1. Li7AlGe2P6 [P1, #1]: r2SCANh density 2.41 g cm⁻³, formation energy with respect to competing phases 61 meV per atom
2. HfGa2Al [P4/mmm, #123]: r2SCAN, from the Fermi surface average Drude plasma frequency 7.60 eV
3. Re2Os2Al3 [I4/mmm, #139]: a learned potential, quasi-harmonic to first order, on a structure that the potential relaxed and DFT didn't average linear thermal expansion coefficient at room temperature (machine-learning potential) 7.0 ppm/K, linear thermal expansivity α averaged over 300–1000 K with a machine-learned force field 7.6 ppm/K, MLIP-predicted mode-averaged Gruneisen parameter at room temperature 1.88, thermal pressure coefficient αK_T at room temperature (MLIP) 4.98 MPa/K, a-axis CTE at room temperature (MLIP) 7.2 ppm/K, αb (300 K, MLIP) 7.2 ppm/K
4. Y6Al2BC [Fm-3m, #225], (311) surface: r2SCAN meta-GGA surface energy σ 1.3 J m-2
5. ordered In0.2Al0.8P [I-4, #82]: HSE06 hybrid DFT magnetization M 0.0 μ_B/atom
6. ordered MgHf0.5Zr1.5N3 [P3m1, #156], (0001) surface: r2SCAN meta-GGA surface energy σ 1.7 J m-2
7. In2AsTe4 [R-3m]: rVV10 mean atomic volume 32 Å³ per atom
8. InAl2BiSb2 [I-4m2]: HSE06 hybrid DFT calculated direct band gap 0.92 eV